- Fe9Mn3Si4 (111) surface [Amm2]: r2SCAN specific surface energy 1.77 J/m2
- Rh2O3 [R-3c], (01-12) surface: r2SCAN specific surface energy 1.59 J/m2